{"compound": "germanium disulphide", "space_group": "Fdd2, orthorhombic", "experiment": "refractive index 2.25 (orthorhombic, single crystal, least principal value, yellow light)", "method": "DFT (PBEsol)", "lowest zone-centre optic mode frequency (negative when imaginary) [1/cm]": 29.16, "mean clamped-ion dielectric constant": 4.750, "directionally averaged long-wavelength refractive index": 2.180}
{"compound": "LaAuGa2", "space_group": "R-3m, rhombohedral", "system": "under biaxial strain of +1.5% in the (0001) plane", "method": "r2SCAN meta-GGA", "lowest zone-centre optic mode frequency (negative when imaginary) [1/cm]": 70.61}